HISS predicts that a Si dangling bond (backed by three Si) near the interface of SiO2 on Si0.75Ge0.25(001) strained to Si (0.8 Å into the Si0.75Ge0.25 from interface 2, total charge +1, reaction: Si-H → H in one of that atom's back bonds) (remark: one path at one site in one model; the same calculation in HSE06 missed its lab check) has an energy of the transition state relative to the neutral passivated site alone and a hole at the valence edge of Si0.75Ge0.25 of 1.85 eV.